According to HSE06, RhCo2 (space group Fd-3m) has a theoretical band gap of 0.0 eV.